First-principles data

Crystal	Symmetry	Case	Functional	Result
AuCu₂PSe₄	I4̄2m	-	PET-MAD-S 1.6+D3(BJ) (machine-learned potential)	formation energy per atom -0.1 eV per atom
Cu₂HfMn₂Zn	Imm2	-	MACE-MPA-0 (machine-learned potential)	K_0 129 GPa
ordered In₀.₂₅Al₀.₇₅N	P3m1	on the lattice of GaAl3N4	DSH	calculated E_g (direct) 3.444 eV
Nb₂Pb	I4/mmm	-	PET-OMat-S (machine-learned potential)	K_0 130 GPa